Computed values

According to r²SCAN, Mn2FeZn [P4mm] has a first-neighbor distance r(Fe–Zn) of 2.64 Å, a first-neighbor distance r(Mn–Fe) of 2.65 Å and a minimum Mn–Mn interatomic distance of 2.67 Å.
According to r²SCAN, Sc₂InSe (scandium indium selenide) [R3m] has an unscreened free-carrier plasma energy ħω_p of 3.14 eV, a minimum Drude plasma frequency over polarization directions of 2.51 eV, a ħω of the lowest plasmon of 6.20 eV, a plasmonic FOM (−Re ε/Im ε) at 633 nm of 0.08, an αs (opaque sample) of 48 % and a visible transmittance T_vis at a film thickness of 10 nm of 34 %.
According to r²SCAN, intermetallic Sr₂Au₂Al₃ [C2/m] has an average QTAIM charge of Sr of 1.31 e, an average QTAIM charge of Au of -2.66 e and an average QTAIM charge of Al of 0.90 e.
At the r²SCAN+rVV10 shifted to the HSE06 gap level, TlYS2 [R-3m] shows an index of refraction at 589 nm for light polarized perpendicular to the c-axis of 2.71 and a RI at 589 nm (along c) of 2.82.
At the r²SCAN+U level, Zn₂NiWO₆ (zinc nickel tungsten oxide) [P2₁/c] shows a 2p orbital population per O atom (occupied states) of 5.1 and a normalized first moment of the occupied O 2p projected density of states about the VBM of -3.04 eV.
According to r²SCAN, SrAu₂SnGe (strontium gold tin germanide) [P4/nmm] has an absorptive part of the interband relative permittivity at 3 eV of 13 and an absorptive part of the interband relative permittivity at 5 eV of 6.0.
At the r²SCAN level, intermetallic Nb₃Cr₂Ru [P4/mmm] shows a plasma frequency ωp of 5.09 eV, a Fermi-surface rms average of vF of 5.58 ×10⁵ m/s, a figure of merit ρ0λ of 11.7 ×10⁻¹⁶ Ω m², a smallest principal plasma frequency of 4.50 eV, a maximum plasma frequency of 5.36 eV and a resistivity–mean free path product along the best axis of 10.5 ×10⁻¹⁶ Ω m².
At the r²SCAN level, TiTaSi [Fddd] shows a 3d orbital population per Ti atom (occupied states) of 2.9, an occupied Ti 3d band center relative to the Fermi level of -1.66 eV, a 5d orbital population per Ta atom (occupied states) of 4.2, an occupied Ta 5d band center relative to the Fermi level of -2.27 eV, a 3p orbital population per Si atom (occupied states) of 3.0 and an occupied Si 3p band center relative to the Fermi level of -4.00 eV.
According to r²SCAN+U, Na-ordered γ-NaCo₂O₄ has a net spin moment of 0.0 μ_B/atom.
At the r²SCAN level, Ca₃CoN₃ (calcium cobalt nitride) [Cmcm] shows an electron DOS effective mass of 2.2 m₀, a NC (300 K) of 8.1e+19 cm^-3, an energy of the next same-spin conduction band above the lowest conduction band of 0.20 eV, a mh of 2.6 m₀, a hole DOS mass mdh of 5.9 m₀ and a valence band effective density of states Nv at room temperature of 3.6e+20 cm^-3.
According to r²SCAN+rVV10, PdSnS₃ (palladium tin sulfide) [C2/m] has an electron band mass of 0.46 m₀.
At the r²SCAN level, CoB (cobalt boride) [Pnma] shows an absorptive part of the interband relative permittivity at 3 eV of 10 and an absorptive part of the interband relative permittivity at 5 eV of 10.
According to r²SCAN, intermetallic LaYPd₂ [P2₁/m] has a mean ε2 over 800–2500 nm (interband only, no Drude term) of 27.
At the r²SCAN level, La4FeAg [C2/c] shows a 5d orbital population per La atom (occupied states) of 2.3, an occupied La 5d band center relative to the Fermi level of -1.30 eV, a 4f orbital population per La atom (occupied states) of 0.1, an occupied La 4f band center relative to the Fermi level of -1.04 eV, a 3d orbital population per Fe atom (occupied states) of 6.7 and an occupied Fe 3d band center relative to the Fermi level of -2.21 eV.
According to r²SCAN+rVV10, Hg₃Te₃SO₁₂ [P1̄] has an avg. Bader vol. (Hg) of 18.8 Å3, an avg. Bader vol. (Te) of 18.6 Å3, an avg. Bader vol. (S) of 3.6 Å3 and an avg. Bader vol. (O) of 14.2 Å3.
According to r²SCAN, K₃GdTe₂O₉ [P6₃/mmc] has a net spin moment of 0.5 μ_B/atom.
At the r²SCAN level, intermetallic MgCu₂Al₅ [Immm] shows an avg. Bader vol. (Mg) of 6.4 Å3, an avg. Bader vol. (Cu) of 23.8 Å3 and an avg. Bader vol. (Al) of 13.9 Å3.
At the r²SCAN+rVV10 level, PtBr2 [R-3m] shows a 5d orbital population per Pt atom (occupied states) of 8.8, a normalized first moment of the occupied Pt 5d projected density of states about the VBM of -1.92 eV, a 4p orbital population per Br atom (occupied states) of 5.2 and a normalized first moment of the occupied Br 4p projected density of states about the VBM of -3.17 eV.
According to r²SCAN, intermetallic Rh₃Ir₂Pt [P4/mmm] has a 4d-projected local density of states at the Fermi level per eV per rhodium atom of 1.18, a 5d-projected local density of states at the Fermi level per eV per iridium atom of 1.04 and a 5d-projected local density of states at the Fermi level per eV per platinum atom of 0.83.
According to r²SCAN+rVV10, Rb₅InI₆ (rubidium indium iodide) [C2/m] has a hole eff. mass (8° from [101]) of 2.9 m₀, a hole eff. mass (8° from [101̄]) of 6.5 m₀ and a b-axis hole mass mh,b of 18 m₀.
At the r²SCAN+U level, FeZrSbO₆ [P312] shows a Weiss temperature θW of -17 K.
At the r²SCAN level, CsCmW2O8 [C2/c] shows a 5p orbital population per Cs atom (occupied states) of 5.9, a normalized first moment of the occupied Cs 5p projected density of states about the VBM of -5.84 eV, a per-atom curium 6d orbital population (occupied states) of 1.1, an occupied Cm 6d band center relative to the VBM of -3.11 eV, a per-atom curium 5f orbital population (occupied states) of 7.1 and an occupied Cm 5f band center relative to the VBM of -0.50 eV.
At the r²SCAN level, intermetallic Ni₃Cu₄Zn [C2/m] shows an avg. Bader vol. (Ni) of 11.4 Å3, an avg. Bader vol. (Cu) of 11.1 Å3 and an avg. Bader vol. (Zn) of 10.8 Å3.
At the r²SCAN level, intermetallic La₂Pt₄Sn₃Bi [P4̄m2] shows a 6p orbital population per Bi atom (occupied states) of 3.2 and an occupied Bi 6p band center relative to the Fermi level of -3.97 eV.